Calculated properties

NbReSeTe3 (P3m1) | r²SCAN+rVV10 | spin polarization near the Fermi level -11.31 %